Formula; Space group; Theory; Excess enthalpy over a mechanical mixture of R-3m SnSe2 and R-3m SnS2 [meV atom⁻¹]
rhombohedral S3SeSn2; R-3m; SCAN+rVV10; 4.650